Calculated properties

With r²SCAN ΔSCF on r²SCAN+rVV10 geometries, we obtain for a Mo atom (bonded to 6 F, and to O of the surface) of intact adsorbed MoF6 on hydroxylated (0001) surface of wurtzite ZnO with 5.6 bridging OH groups per nm² (0.92 nm⁻² coverage) (remark: not checked against measurements; the slab has an unscreened polarization field; partly dissociated, with a bond stretched by over 18%; a bond of the surface opens; less sure for a transition metal in a compound) an initial-state part of the Mo 3d5/2 shift (relative to Mo bonded to 6 F in gaseous MoF6) of -4.53 eV.
Calculations on a Mo atom (in F5Mo; bonded to 5 F, and to O of the surface) of reacted MoF6 (split into F5MoO (with O from the slab, on La) and F (on La)) on clean (0001) surface of hexagonal La2O3 (0.83 nm⁻² coverage) with r²SCAN ΔSCF on r²SCAN+rVV10 geometries (remark: not checked against measurements; other products may be lower; less sure for a transition metal in a compound) yield an initial-state part of the Mo 3d5/2 shift (relative to Mo bonded to 6 F in gaseous MoF6) of -2.10 eV.